At the r²SCAN level, a Ga atom (bonded to 5 O; to 4 O without the defect; 2.39 Å from the defect) at interstitial H (charge -1; as a hydroxyl; nearest metals Ga at 2.4 Å, In at 2.5 Å, In at 2.8 Å, In at 3.2 Å and Zn at 3.3 Å) in InGaZnO4 quenched into the amorphous state at 3 K ps⁻¹ (remark: not checked against measurements; a learned potential made the glass; it may ionize in a larger cell; metals trap two of the electrons, and in HSE06 such forms are almost never as stable as charge +1; includes a lasting rearrangement of the glass; without the cell's charged background, about 0.2 eV higher per unit of positive charge; with the core hole its sign may differ) shows a Ga 1s XPS binding energy shift (initial-state approximation) referenced to the mean of all Ga sites in the defect-free film of -0.10 eV and an initial-state contribution to the Ga 1s binding energy shift, referenced to the same atom with no defect present of -0.11 eV.